With rev-vdW-DF2, we obtain for PbNiCl4 [C2/m] a heat of formation of -0.94 eV per atom.

With DFT-PBEsol, we obtain for Al3Cu3Ni2 [P-6m2] (remark: doubtful: it includes the strain energy of another functional's geometry) a heat of formation of -0.26 eV per atom.

Calculations on GaFeLiF6 [P321] with PBE+U yield a heat of formation of -2.90 eV per atom.

Calculations on Cd3Fe2As3P7 [R3m] with DFT-PBE yield a heat of formation of 0.05 eV per atom.

With PET-OMAD-S (machine-learned potential), we obtain for AlZnAg6 [P4/mmm] a heat of formation of -0.06 eV per atom.

With DFT (r2SCAN), we obtain for epsilon-CoSi a heat of formation of -0.51 eV per atom. In the lab, CoSi (P213) shows a formation enthalpy of -100.5 kJ/mol (cubic).

With DFT-PBEsol, we obtain for TiGeSi4N8 [Pm] a heat of formation of -1.03 eV per atom.

Calculations on Fe5Cu4Pt [P4/mmm] with PET-OMat-S (machine-learned potential) yield a heat of formation of 0.09 eV per atom.